First-principles data

* Y4Sb2PBi in P4/mmm: GGA-PBEsol alloy formation enthalpy from the Pm-3m parent compounds Y4Sb3Bi and Y4P3Bi 45.35 meV/atom
* Y4SbP2Bi in P4/mmm: HSE (remark: doubtful: it includes the strain energy of another functional's geometry) alloy formation enthalpy from the Pm-3m parent compounds Y4Sb3Bi and Y4P3Bi 51.83 meV/atom